DFT results

| Formula | Symmetry | System | Method | Remark | Theoretical bandgap energy [eV] | expt. |
|---|---|---|---|---|---|---|
| Hf2CSe MAX phase | - | - | DFT-LDA | - | 0.00 | - |
| GaBNSb | P3m1 | +2.4% biaxial strain in the (0001) plane | HSE | - | 0.00 | - |
| BePbSb2 | I-42d | - | HSE | - | 0.00 | - |
| TaPSe | Immm | - | vdW-DF-C09 | - | 0.00 | - |
| Cs2TlIrCl6 | Fm-3m | - | HSE12 | - | 3.68 | - |
| NaIrF6 | R-3 | uniaxial strain ε = +1.5% along [1-100] | r²SCAN | doubtful: the cells may be in different spin or electronic states, so their differences needn't come from the stated change | 0.34 | - |
| ZnNi2V2O8 | Cmce | - | HSE | doubtful: two programs disagree under PBEsol | 3.88 | - |
| MgSiO3 | Ibam | sheared by +1.12% between the [001] and [010] axes | DD-r2SCANH | - | 8.83 | unstrained MgSiO3 (enstatite, Pbca): band gap = 8.8 eV (300 K, normal-incidence specular reflectance) |
| SrSc2O4 | Ama2 | -0.5% isotropic strain within the (010) plane | MN15-L | - | 3.19 | - |
| B11 TiAg | P4/nmm | +2.4% shear strain between [100] and [001] | DFT-LDA | - | 0.00 | - |
| CsLiTe | Pnma | - | HISS | - | 3.33 | - |
| C15 ZrCo2 | - | - | HISS | - | 0.00 | - |
| ordered Sn1.5Ge0.5C | Imm2 | - | HSE | - | 0.00 | - |
| Hg7Se4Te3 | R3m | in the unit cell of Pb7Se4Te3 | HSE | - | 0.00 | - |
| BaScO3 | Pm-3m | - | HSE | - | 0.00 | - |
| Sc4In3N7 | R3m | - | GGA-PBEsol | - | 0.75 | - |